Relaxed structures from a DFT study of these cases:
- H2 adsorbed on a full inhibitor layer of pyridine (bound by pyridine → C5H4N* + ½ H2; 4.2 per nm²) on bare Pt(111)
- the reaction C5H4N* + H2 → pyridine + H* at a full inhibitor layer of pyridine (bound by pyridine → C5H4N* + ½ H2; 4.2 per nm²) on bare Pt(111)

They can include metastable forms and reference structures, such as a clean host or a free molecule. Learned potentials proposed many of the starting structures, and made any amorphous part.

A slab (C35H30N7Pt100), relaxed in r2SCAN+rVV10 with the first 50 atoms held:
172
Lattice="13.878 0 0 -6.939 12.0187 0 0 0 27.5" pbc="T T F"
Pt 0 1.602 6
Pt 2.776 1.602 6
Pt 5.551 1.602 6
Pt 8.327 1.602 6
Pt 11.102 1.602 6
Pt -1.388 4.006 6
Pt 1.388 4.006 6
Pt 4.163 4.006 6
Pt 6.939 4.006 6
Pt 9.715 4.006 6
Pt -2.776 6.41 6
Pt 0 6.41 6
Pt 2.776 6.41 6
Pt 5.551 6.41 6
Pt 8.327 6.41 6
Pt -4.163 8.814 6
Pt -1.388 8.814 6
Pt 1.388 8.814 6
Pt 4.163 8.814 6
Pt 6.939 8.814 6
Pt -5.551 11.217 6
Pt -2.776 11.217 6
Pt 0 11.217 6
Pt 2.776 11.217 6
Pt 5.551 11.217 6
Pt 1.388 0.801 8.266
Pt 4.163 0.801 8.266
Pt 6.939 0.801 8.266
Pt 9.715 0.801 8.266
Pt 12.49 0.801 8.266
Pt 0 3.205 8.266
Pt 2.776 3.205 8.266
Pt 5.551 3.205 8.266
Pt 8.327 3.205 8.266
Pt 11.102 3.205 8.266
Pt -1.388 5.609 8.266
Pt 1.388 5.609 8.266
Pt 4.163 5.609 8.266
Pt 6.939 5.609 8.266
Pt 9.715 5.609 8.266
Pt -2.776 8.012 8.266
Pt 0 8.012 8.266
Pt 2.776 8.012 8.266
Pt 5.551 8.012 8.266
Pt 8.327 8.012 8.266
Pt -4.163 10.416 8.266
Pt -1.388 10.416 8.266
Pt 1.388 10.416 8.266
Pt 4.163 10.416 8.266
Pt 6.939 10.416 8.266
Pt 8.339 0.015 10.489
Pt 11.113 0.002 10.53
Pt 1.403 2.389 10.487
Pt 4.206 2.406 10.519
Pt 0.016 4.819 10.504
Pt 2.823 4.801 10.505
Pt 11.097 4.813 10.515
Pt 1.405 7.184 10.504
Pt 6.953 7.174 10.495
Pt -5.512 9.613 10.494
Pt -2.771 9.609 10.492
Pt 0.024 9.584 10.495
Pt 5.539 9.604 10.489
Pt -1.386 11.996 10.519
Pt 6.922 11.999 10.527
Pt 2.817 0.042 10.576
Pt 6.996 2.408 10.616
Pt 9.72 2.445 10.583
Pt 12.461 2.381 10.559
Pt 5.557 4.776 10.584
Pt 8.338 4.809 10.555
Pt -4.165 7.225 10.639
Pt -1.398 7.156 10.557
Pt 4.217 7.219 10.57
Pt 2.767 9.554 10.569
Pt 1.393 4.007 12.727
Pt -1.367 8.77 12.705
Pt 6.99 8.824 12.685
Pt 2.78 11.168 12.725
Pt 5.573 1.497 12.798
Pt 0.073 1.607 12.798
Pt -1.288 3.987 12.764
Pt 2.856 6.379 12.757
Pt -5.545 11.208 12.754
Pt 0.022 11.165 12.766
Pt 5.622 11.212 12.844
Pt 2.809 1.508 12.864
Pt 8.36 1.496 12.949
Pt 11.201 1.628 12.888
Pt 6.946 3.811 12.88
Pt 4.158 3.97 12.914
Pt 9.751 4.001 12.891
Pt -2.733 6.371 12.926
Pt 0.075 6.386 12.919
Pt 5.567 6.436 12.907
Pt 8.271 6.437 12.892
Pt -4.135 8.773 12.926
Pt 1.417 8.808 12.873
Pt -2.718 11.158 12.91
Pt 4.19 8.816 12.965
C 6.985 6.023 14.483
C 9.139 1.119 14.709
C 3.495 3.497 14.707
N 6.899 4.664 14.707
C 0.563 6.937 14.742
N 10.475 1.368 14.78
N 2.924 2.268 14.757
N 10.118 4.648 14.835
C -3.045 5.795 14.766
N 1.005 8.217 14.788
C 4.65 9.421 14.773
N -3.819 9.5 14.833
N 5.431 10.53 14.767
C -3.042 10.606 14.756
H 6.965 7.926 15.486
C 6.916 6.855 15.634
H 6.734 11.805 15.713
H 7.417 0.477 15.807
H 1.928 0.788 15.775
H 3.931 5.27 15.83
H 1.543 9.897 15.85
H 4.951 0.086 15.859
C 8.468 0.728 15.879
C 11.143 1.348 15.936
H 12.19 1.62 15.878
C 2.367 1.774 15.867
H 6.586 3.049 15.932
C 6.69 4.129 15.907
C 3.502 4.277 15.872
H 0.169 5.177 15.897
C 0.462 6.218 15.937
C -2.64 6.425 15.943
H -2.065 7.338 15.875
C 1.22 8.866 15.937
C 6.067 10.964 15.861
C -2.616 11.225 15.935
H 9.161 3.225 15.976
C 9.766 4.118 16.01
H 3.758 7.919 16.014
H 9.02 8.127 15.962
C 4.387 8.8 16
C -4.241 9.014 16.004
C 6.756 6.305 16.889
C 2.366 2.503 17.041
C 2.941 3.773 17.034
C 6.628 4.92 17.042
C 9.16 0.665 17.079
C 10.512 1.001 17.119
C 0.709 6.865 17.139
C 1.057 8.215 17.148
C 5.862 10.359 17.087
C 10.144 4.704 17.205
C -2.981 5.872 17.167
C 4.976 9.286 17.156
C -3.875 9.613 17.197
C -3.038 10.726 17.157
H 6.713 6.957 17.755
H 1.915 2.086 17.932
H 2.939 4.376 17.935
H 8.645 0.365 17.986
H 11.076 0.984 18.042
H 6.482 4.46 18.01
H 6.38 10.73 17.962
H 9.839 4.248 18.138
H 0.612 6.32 18.072
H -2.666 6.357 18.085
H 1.234 8.752 18.071
H 4.778 8.802 18.105
H -4.23 9.197 18.131
H -2.725 11.21 18.077
H 4.216 6.396 18.382
H 3.631 6.638 18.771

A slab (C35H30N7Pt100), relaxed in r2SCAN+rVV10 with the first 50 atoms held:
172
Lattice="13.878 0 0 -6.939 12.0187 0 0 0 27.5" pbc="T T F"
Pt 0 1.602 6
Pt 2.776 1.602 6
Pt 5.551 1.602 6
Pt 8.327 1.602 6
Pt 11.102 1.602 6
Pt -1.388 4.006 6
Pt 1.388 4.006 6
Pt 4.163 4.006 6
Pt 6.939 4.006 6
Pt 9.715 4.006 6
Pt -2.776 6.41 6
Pt 0 6.41 6
Pt 2.776 6.41 6
Pt 5.551 6.41 6
Pt 8.327 6.41 6
Pt -4.163 8.814 6
Pt -1.388 8.814 6
Pt 1.388 8.814 6
Pt 4.163 8.814 6
Pt 6.939 8.814 6
Pt -5.551 11.217 6
Pt -2.776 11.217 6
Pt 0 11.217 6
Pt 2.776 11.217 6
Pt 5.551 11.217 6
Pt 1.388 0.801 8.266
Pt 4.163 0.801 8.266
Pt 6.939 0.801 8.266
Pt 9.715 0.801 8.266
Pt 12.49 0.801 8.266
Pt 0 3.205 8.266
Pt 2.776 3.205 8.266
Pt 5.551 3.205 8.266
Pt 8.327 3.205 8.266
Pt 11.102 3.205 8.266
Pt -1.388 5.609 8.266
Pt 1.388 5.609 8.266
Pt 4.163 5.609 8.266
Pt 6.939 5.609 8.266
Pt 9.715 5.609 8.266
Pt -2.776 8.012 8.266
Pt 0 8.012 8.266
Pt 2.776 8.012 8.266
Pt 5.551 8.012 8.266
Pt 8.327 8.012 8.266
Pt -4.163 10.416 8.266
Pt -1.388 10.416 8.266
Pt 1.388 10.416 8.266
Pt 4.163 10.416 8.266
Pt 6.939 10.416 8.266
Pt 8.335 0.005 10.488
Pt 1.397 2.393 10.484
Pt 4.203 2.405 10.518
Pt 0.008 4.823 10.504
Pt 2.821 4.802 10.498
Pt 11.093 4.816 10.518
Pt 1.401 7.184 10.503
Pt 6.959 7.174 10.494
Pt -5.509 9.615 10.494
Pt -2.768 9.609 10.498
Pt 0.023 9.576 10.505
Pt 5.545 9.604 10.489
Pt -1.39 11.99 10.523
Pt 4.172 12.017 10.531
Pt 6.92 12.003 10.524
Pt 2.812 0.049 10.576
Pt 6.993 2.399 10.61
Pt 9.717 2.44 10.576
Pt 12.455 2.384 10.559
Pt 5.559 4.775 10.576
Pt 8.338 4.807 10.551
Pt -4.161 7.228 10.649
Pt -1.403 7.158 10.573
Pt 4.221 7.219 10.565
Pt 2.772 9.555 10.565
Pt 1.382 4.022 12.718
Pt 2.859 6.379 12.743
Pt -1.371 8.776 12.731
Pt 7 8.821 12.685
Pt -5.554 11.216 12.747
Pt 2.774 11.157 12.731
Pt 5.56 1.498 12.799
Pt 0.063 1.615 12.796
Pt -1.298 3.992 12.767
Pt 0.009 11.157 12.771
Pt 5.618 11.213 12.843
Pt 2.789 1.531 12.872
Pt 8.348 1.484 12.936
Pt 11.2 1.625 12.885
Pt 6.944 3.803 12.868
Pt 4.163 3.976 12.893
Pt 9.741 3.98 12.879
Pt 0.063 6.4 12.933
Pt 5.575 6.434 12.904
Pt 8.277 6.43 12.893
Pt -4.126 8.767 12.937
Pt 1.425 8.797 12.873
Pt -2.739 11.173 12.909
Pt -2.741 6.36 12.96
Pt 4.203 8.813 12.958
C 7.001 6.003 14.485
C 9.135 1.052 14.683
C 3.497 3.547 14.691
N 6.899 4.644 14.697
N 10.466 1.327 14.768
N 2.868 2.348 14.756
N 10.088 4.591 14.827
C -3.076 5.74 14.786
C 0.586 6.932 14.753
N 1.117 8.178 14.794
C 4.702 9.391 14.766
N -3.863 9.535 14.836
N 5.453 10.521 14.767
C -3.179 10.7 14.752
H 7.021 7.894 15.506
H -1.22 9.137 15.508
C 6.952 6.823 15.644
H 6.737 11.81 15.718
H 4.594 0.324 15.838
H 7.417 0.357 15.759
C 8.463 0.628 15.842
H 1.744 0.971 15.785
C 3.539 4.349 15.84
H 4.028 5.312 15.782
H 1.844 9.79 15.845
C 11.127 1.298 15.928
H 12.168 1.591 15.882
C 2.247 1.925 15.864
H 6.571 3.02 15.905
H 9.123 3.143 15.927
C 6.687 4.098 15.892
H 0.075 5.206 15.913
C 0.459 6.217 15.948
H -2.109 7.251 15.941
C 1.454 8.783 15.935
C 6.092 10.952 15.861
C -2.895 11.414 15.92
C 9.728 4.034 15.987
C -2.683 6.34 15.982
H 3.902 7.826 15.984
H 9.083 8.096 15.975
C 4.489 8.733 15.982
C -4.274 9.042 16.008
H -1.228 9.134 16.257
C 6.787 6.262 16.893
C 9.149 0.56 17.045
C 2.27 2.68 17.021
C 2.935 3.906 17.004
C 6.64 4.879 17.034
C 10.494 0.92 17.1
C 0.816 6.825 17.143
C 1.305 8.129 17.145
C 5.072 9.219 17.141
C 5.918 10.323 17.081
C -3.328 10.923 17.14
C 10.097 4.59 17.199
C -3.031 5.76 17.19
C -4.026 9.718 17.191
H 6.758 6.906 17.767
H 8.632 0.236 17.943
H 1.768 2.316 17.909
H 2.963 4.526 17.893
H 11.052 0.899 18.027
H 6.489 4.412 17.998
H 6.436 10.697 17.955
H 9.785 4.111 18.117
H -2.722 6.226 18.121
H 0.708 6.28 18.075
H 1.582 8.634 18.062
H 4.905 8.707 18.083
H -4.373 9.296 18.126
H -3.12 11.475 18.051

A slab (C35H28N7Pt100), relaxed in r2SCAN+rVV10 with the first 50 atoms held:
170
Lattice="13.878 0 0 -6.939 12.0187 0 0 0 27.5" pbc="T T F"
Pt 0 1.602 6
Pt 2.776 1.602 6
Pt 5.551 1.602 6
Pt 8.327 1.602 6
Pt 11.102 1.602 6
Pt -1.388 4.006 6
Pt 1.388 4.006 6
Pt 4.163 4.006 6
Pt 6.939 4.006 6
Pt 9.715 4.006 6
Pt -2.776 6.41 6
Pt 0 6.41 6
Pt 2.776 6.41 6
Pt 5.551 6.41 6
Pt 8.327 6.41 6
Pt -4.163 8.814 6
Pt -1.388 8.814 6
Pt 1.388 8.814 6
Pt 4.163 8.814 6
Pt 6.939 8.814 6
Pt -5.551 11.217 6
Pt -2.776 11.217 6
Pt 0 11.217 6
Pt 2.776 11.217 6
Pt 5.551 11.217 6
Pt 1.388 0.801 8.266
Pt 4.163 0.801 8.266
Pt 6.939 0.801 8.266
Pt 9.715 0.801 8.266
Pt 12.49 0.801 8.266
Pt 0 3.205 8.266
Pt 2.776 3.205 8.266
Pt 5.551 3.205 8.266
Pt 8.327 3.205 8.266
Pt 11.102 3.205 8.266
Pt -1.388 5.609 8.266
Pt 1.388 5.609 8.266
Pt 4.163 5.609 8.266
Pt 6.939 5.609 8.266
Pt 9.715 5.609 8.266
Pt -2.776 8.012 8.266
Pt 0 8.012 8.266
Pt 2.776 8.012 8.266
Pt 5.551 8.012 8.266
Pt 8.327 8.012 8.266
Pt -4.163 10.416 8.266
Pt -1.388 10.416 8.266
Pt 1.388 10.416 8.266
Pt 4.163 10.416 8.266
Pt 6.939 10.416 8.266
Pt 8.339 0.015 10.489
Pt 11.114 0.001 10.53
Pt 1.402 2.387 10.488
Pt 4.205 2.405 10.519
Pt 0.016 4.82 10.505
Pt 2.824 4.8 10.503
Pt 11.098 4.812 10.515
Pt 1.405 7.184 10.504
Pt 6.954 7.175 10.494
Pt -5.512 9.616 10.495
Pt -2.771 9.61 10.493
Pt 0.022 9.585 10.494
Pt 5.54 9.605 10.489
Pt -1.387 11.996 10.519
Pt 6.921 11.998 10.533
Pt 2.815 0.044 10.583
Pt 6.997 2.407 10.615
Pt 9.722 2.444 10.584
Pt 12.463 2.38 10.559
Pt 5.56 4.775 10.579
Pt 8.34 4.808 10.556
Pt -4.165 7.226 10.637
Pt -1.397 7.157 10.557
Pt 4.218 7.216 10.567
Pt 2.766 9.554 10.566
Pt 1.394 4.006 12.725
Pt -1.368 8.771 12.705
Pt 6.991 8.824 12.686
Pt 2.781 11.166 12.723
Pt 5.575 1.498 12.797
Pt 0.073 1.607 12.803
Pt -1.288 3.985 12.764
Pt 2.856 6.378 12.754
Pt -5.546 11.21 12.761
Pt 0.021 11.166 12.766
Pt 2.808 1.513 12.877
Pt 11.202 1.624 12.889
Pt 6.95 3.809 12.878
Pt 4.162 3.972 12.902
Pt 9.755 4.001 12.893
Pt -2.733 6.373 12.923
Pt 0.075 6.385 12.921
Pt 5.57 6.434 12.905
Pt 8.273 6.437 12.891
Pt -4.135 8.774 12.925
Pt 1.414 8.807 12.869
Pt 4.189 8.812 12.949
Pt -2.719 11.16 12.913
Pt 5.623 11.208 12.856
Pt 8.363 1.496 12.95
C 6.978 6.02 14.483
C 9.14 1.123 14.712
C 3.521 3.513 14.703
N 6.906 4.66 14.704
C 0.565 6.94 14.742
N 10.478 1.364 14.78
N 2.933 2.293 14.768
N 10.128 4.65 14.838
C -3.04 5.8 14.764
N 1.001 8.222 14.785
C 4.636 9.398 14.764
N -3.823 9.5 14.833
N 5.42 10.506 14.778
C -3.047 10.607 14.758
H 6.951 7.92 15.49
C 6.913 6.848 15.636
H 7.417 0.493 15.815
H 1.929 0.839 15.815
H 4.009 5.285 15.803
H 1.528 9.909 15.841
H 6.718 11.759 15.76
H 4.94 0.088 15.866
C 8.47 0.736 15.883
C 11.15 1.336 15.934
H 12.198 1.6 15.872
C 2.387 1.817 15.891
H 6.632 3.039 15.929
C 6.722 4.12 15.906
C 3.562 4.301 15.861
H 0.187 5.179 15.904
C 0.473 6.223 15.94
C -2.631 6.433 15.939
H -2.061 7.349 15.867
C 1.211 8.877 15.931
C 6.045 10.919 15.887
C -2.626 11.227 15.94
H 9.189 3.221 15.985
C 9.789 4.117 16.015
H 3.728 7.879 15.968
H 9.012 8.126 15.957
C 4.358 8.758 15.976
C -4.25 9.014 16.003
C 6.773 6.294 16.891
C 3.019 3.814 17.038
C 6.667 4.907 17.043
C 9.165 0.667 17.082
C 10.52 0.992 17.118
C 2.421 2.554 17.061
C 0.715 6.876 17.14
C 1.052 8.229 17.145
C 4.937 9.223 17.146
C 5.826 10.295 17.102
C 10.175 4.703 17.208
C -2.959 5.876 17.164
C -3.889 9.614 17.197
C -3.052 10.727 17.16
H 6.73 6.943 17.76
H 3.05 4.421 17.936
H 8.65 0.371 17.989
H 11.087 0.969 18.039
H 1.98 2.149 17.963
H 6.538 4.444 18.012
H 6.338 10.651 17.986
H 9.882 4.243 18.142
H 0.624 6.334 18.075
H -2.639 6.362 18.081
H 4.729 8.722 18.086
H 1.225 8.77 18.066
H -4.247 9.197 18.13
H -2.742 11.21 18.081

A slab (C30H25N6Pt100), relaxed in r2SCAN+rVV10 with the first 50 atoms held:
161
Lattice="13.878 0 0 -6.939 12.0187 0 0 0 27.5" pbc="T T F"
Pt 0 1.602 6
Pt 2.776 1.602 6
Pt 5.551 1.602 6
Pt 8.327 1.602 6
Pt 11.102 1.602 6
Pt -1.388 4.006 6
Pt 1.388 4.006 6
Pt 4.163 4.006 6
Pt 6.939 4.006 6
Pt 9.715 4.006 6
Pt -2.776 6.41 6
Pt 0 6.41 6
Pt 2.776 6.41 6
Pt 5.551 6.41 6
Pt 8.327 6.41 6
Pt -4.163 8.814 6
Pt -1.388 8.814 6
Pt 1.388 8.814 6
Pt 4.163 8.814 6
Pt 6.939 8.814 6
Pt -5.551 11.217 6
Pt -2.776 11.217 6
Pt 0 11.217 6
Pt 2.776 11.217 6
Pt 5.551 11.217 6
Pt 1.388 0.801 8.266
Pt 4.163 0.801 8.266
Pt 6.939 0.801 8.266
Pt 9.715 0.801 8.266
Pt 12.49 0.801 8.266
Pt 0 3.205 8.266
Pt 2.776 3.205 8.266
Pt 5.551 3.205 8.266
Pt 8.327 3.205 8.266
Pt 11.102 3.205 8.266
Pt -1.388 5.609 8.266
Pt 1.388 5.609 8.266
Pt 4.163 5.609 8.266
Pt 6.939 5.609 8.266
Pt 9.715 5.609 8.266
Pt -2.776 8.012 8.266
Pt 0 8.012 8.266
Pt 2.776 8.012 8.266
Pt 5.551 8.012 8.266
Pt 8.327 8.012 8.266
Pt -4.163 10.416 8.266
Pt -1.388 10.416 8.266
Pt 1.388 10.416 8.266
Pt 4.163 10.416 8.266
Pt 6.939 10.416 8.266
Pt 8.326 0.018 10.489
Pt 11.11 0.003 10.541
Pt 1.407 2.385 10.498
Pt 4.206 2.407 10.518
Pt 0.016 4.791 10.462
Pt 2.824 4.807 10.527
Pt 11.096 4.813 10.506
Pt -1.408 7.178 10.515
Pt 1.435 7.183 10.506
Pt 6.935 7.163 10.509
Pt -5.51 9.607 10.498
Pt -2.768 9.603 10.514
Pt 0.019 9.58 10.477
Pt 2.798 9.584 10.502
Pt 5.554 9.599 10.49
Pt -1.388 11.988 10.529
Pt 6.924 11.995 10.536
Pt 2.819 0.034 10.574
Pt 6.99 2.411 10.624
Pt 9.714 2.446 10.588
Pt 12.456 2.37 10.559
Pt 5.553 4.777 10.598
Pt 8.335 4.806 10.561
Pt 4.207 7.209 10.591
Pt 9.699 7.22 10.64
Pt -1.288 3.993 12.749
Pt 1.379 4.026 12.736
Pt 6.996 8.83 12.689
Pt 2.736 11.142 12.71
Pt 5.586 1.478 12.797
Pt 0.067 1.608 12.8
Pt 0.063 6.392 12.772
Pt -1.311 8.739 12.759
Pt 1.38 8.772 12.8
Pt 0.022 11.127 12.781
Pt -5.533 11.207 12.763
Pt 2.805 1.506 12.864
Pt 11.193 1.624 12.886
Pt 6.953 3.807 12.897
Pt 4.145 3.932 12.926
Pt 9.755 4.023 12.898
Pt -2.702 6.374 12.897
Pt 2.769 6.412 12.876
Pt 8.269 6.442 12.893
Pt 5.562 6.462 12.949
Pt -4.115 8.759 12.925
Pt 4.141 8.854 12.913
Pt -2.714 11.141 12.924
Pt 5.627 11.207 12.856
Pt 8.365 1.487 12.957
H 4.101 6.317 13.934
C 7.03 6.029 14.515
C 9.144 1.141 14.724
C 3.539 3.43 14.733
N 6.943 4.67 14.726
C -2.875 5.753 14.74
C 4.522 9.448 14.743
N 10.481 1.372 14.778
N 2.936 2.219 14.769
N 10.203 4.665 14.836
N -3.765 9.433 14.832
N 5.375 10.5 14.776
C -3.022 10.562 14.767
H 6.987 7.933 15.52
C 6.954 6.86 15.665
H 7.428 0.511 15.837
H 1.932 0.736 15.774
H -1.631 7.143 15.787
H 6.723 11.67 15.793
H 4.945 0.045 15.89
C 8.48 0.759 15.898
C 11.165 1.343 15.926
H 12.216 1.597 15.853
C 2.398 1.707 15.881
C 6.764 4.13 15.93
C 3.603 4.176 15.917
H 4.06 5.156 15.899
C -2.302 6.299 15.891
H 3.42 8.04 15.921
H 9.176 7.97 15.94
C 4.147 8.842 15.948
C 6.003 10.868 15.899
H 6.671 3.05 15.954
H 9.216 3.296 16.017
C 9.886 4.142 16.025
C -4.121 8.881 15.997
C -2.592 11.163 15.953
C 6.81 6.304 16.919
C 9.185 0.688 17.089
C 10.541 1.008 17.114
C 2.455 2.403 17.073
C 3.066 3.656 17.083
C 6.714 4.916 17.068
C -2.613 5.752 17.125
C 4.751 9.249 17.126
C 5.724 10.248 17.102
C 10.393 4.67 17.198
C -3.739 9.455 17.197
C -2.958 10.608 17.169
H 6.754 6.953 17.788
H 8.679 0.389 18
H 11.115 0.983 18.03
H 2.018 1.975 17.966
H 3.112 4.233 18
H 6.587 4.451 18.036
H -2.179 6.171 18.027
H 6.244 10.56 17.999
H 10.113 4.224 18.143
H 4.485 8.769 18.061
H -4.037 8.988 18.127
H -2.635 11.072 18.095

A slab (C30H25N6Pt100), relaxed in r2SCAN+rVV10 with the first 50 atoms held:
161
Lattice="13.878 0 0 -6.939 12.0187 0 0 0 27.5" pbc="T T F"
Pt 0 1.602 6
Pt 2.776 1.602 6
Pt 5.551 1.602 6
Pt 8.327 1.602 6
Pt 11.102 1.602 6
Pt -1.388 4.006 6
Pt 1.388 4.006 6
Pt 4.163 4.006 6
Pt 6.939 4.006 6
Pt 9.715 4.006 6
Pt -2.776 6.41 6
Pt 0 6.41 6
Pt 2.776 6.41 6
Pt 5.551 6.41 6
Pt 8.327 6.41 6
Pt -4.163 8.814 6
Pt -1.388 8.814 6
Pt 1.388 8.814 6
Pt 4.163 8.814 6
Pt 6.939 8.814 6
Pt -5.551 11.217 6
Pt -2.776 11.217 6
Pt 0 11.217 6
Pt 2.776 11.217 6
Pt 5.551 11.217 6
Pt 1.388 0.801 8.266
Pt 4.163 0.801 8.266
Pt 6.939 0.801 8.266
Pt 9.715 0.801 8.266
Pt 12.49 0.801 8.266
Pt 0 3.205 8.266
Pt 2.776 3.205 8.266
Pt 5.551 3.205 8.266
Pt 8.327 3.205 8.266
Pt 11.102 3.205 8.266
Pt -1.388 5.609 8.266
Pt 1.388 5.609 8.266
Pt 4.163 5.609 8.266
Pt 6.939 5.609 8.266
Pt 9.715 5.609 8.266
Pt -2.776 8.012 8.266
Pt 0 8.012 8.266
Pt 2.776 8.012 8.266
Pt 5.551 8.012 8.266
Pt 8.327 8.012 8.266
Pt -4.163 10.416 8.266
Pt -1.388 10.416 8.266
Pt 1.388 10.416 8.266
Pt 4.163 10.416 8.266
Pt 6.939 10.416 8.266
Pt 8.329 0.015 10.49
Pt 1.407 2.387 10.503
Pt 4.206 2.404 10.522
Pt 0.017 4.79 10.472
Pt 2.819 4.804 10.525
Pt 11.095 4.81 10.505
Pt -1.402 7.171 10.528
Pt 1.416 7.187 10.502
Pt 6.944 7.166 10.496
Pt -5.509 9.607 10.499
Pt -2.768 9.605 10.512
Pt 0.014 9.585 10.477
Pt 2.796 9.581 10.5
Pt 5.551 9.593 10.489
Pt -1.391 11.989 10.529
Pt 4.173 12.015 10.541
Pt 6.924 11.988 10.533
Pt 2.815 0.039 10.584
Pt 6.991 2.406 10.623
Pt 9.712 2.443 10.587
Pt 12.456 2.364 10.553
Pt 5.554 4.774 10.588
Pt 8.334 4.807 10.559
Pt -4.169 7.221 10.634
Pt 4.199 7.207 10.589
Pt -1.313 3.972 12.737
Pt 6.981 8.813 12.687
Pt 2.747 11.131 12.713
Pt 5.584 1.476 12.8
Pt 0.06 1.586 12.796
Pt 1.376 3.979 12.753
Pt 0.025 6.405 12.814
Pt 2.825 6.407 12.841
Pt -1.319 8.748 12.759
Pt 1.384 8.779 12.791
Pt 0.022 11.126 12.781
Pt -5.542 11.198 12.764
Pt 2.812 1.508 12.88
Pt 11.182 1.602 12.884
Pt 6.952 3.803 12.894
Pt 4.172 3.966 12.911
Pt 9.745 4.009 12.895
Pt -2.719 6.372 12.901
Pt 5.553 6.441 12.911
Pt 8.27 6.438 12.892
Pt -4.124 8.761 12.921
Pt 4.139 8.808 12.933
Pt -2.721 11.141 12.929
Pt 5.617 11.185 12.859
Pt 8.36 1.478 12.958
H 1.407 5.645 13.717
C 6.974 6.036 14.483
C 9.136 1.131 14.726
C 3.557 3.484 14.716
N 6.918 4.677 14.715
C -2.902 5.75 14.742
N 10.474 1.361 14.78
N 2.965 2.267 14.774
N 10.184 4.657 14.835
N -3.788 9.434 14.83
C 4.513 9.427 14.754
N 5.37 10.477 14.778
C -3.043 10.563 14.77
H 6.909 7.951 15.471
C 6.889 6.878 15.626
H 7.421 0.501 15.842
H 1.962 0.806 15.815
H 4.048 5.25 15.825
H -1.674 7.15 15.795
H 6.724 11.649 15.786
H 4.913 0.047 15.902
C 8.473 0.749 15.901
C 11.159 1.333 15.927
H 12.21 1.585 15.853
C 2.424 1.782 15.897
C 6.755 4.148 15.925
C 3.605 4.264 15.878
C -2.339 6.302 15.896
H 3.399 8.04 15.944
H 9.132 7.979 15.929
C 5.997 10.854 15.899
H 6.684 3.066 15.963
H 9.2 3.281 16.011
C 9.864 4.132 16.022
C 4.128 8.84 15.965
C -4.161 8.887 15.991
C -2.626 11.166 15.96
C 6.763 6.335 16.888
C 9.179 0.68 17.092
C 10.535 0.999 17.115
C 2.466 2.51 17.071
C 3.063 3.77 17.053
C 6.693 4.947 17.054
C -2.652 5.753 17.128
C 4.728 9.259 17.142
C 5.708 10.25 17.109
C 10.362 4.664 17.198
C -3.793 9.463 17.194
C -3.008 10.614 17.173
H 6.702 6.992 17.749
H 8.673 0.38 18.003
H 11.109 0.975 18.032
H 2.026 2.102 17.971
H 3.092 4.373 17.954
H 6.579 4.491 18.028
H -2.227 6.175 18.033
H 6.228 10.569 18.004
H 10.079 4.216 18.142
H 4.453 8.794 18.083
H -4.105 9.001 18.122
H -2.697 11.081 18.101
